DFT results

Calculations on a Zn atom (bonded to 4 O; 3.99 Å from the defect) at an O vacancy (charge 0; the missing O was bonded to 1 In and 2 Ga; nearest metals Ga at 1.4 Å, Ga at 1.5 Å, In at 2.3 Å, In at 3.3 Å and In at 3.7 Å) in a-InGaZnO4 (cooling rate 270 K/ps) with r²SCAN (remark: not checked against measurements; a learned potential made the glass; includes a lasting rearrangement of the glass; with the core hole its sign may differ) yield an initial-state Zn 1s binding energy relative to the average for zinc in the defect-free film of -0.14 eV and an initial-state ΔBE(Zn 1s) vs. the same atom without the defect of 0.01 eV.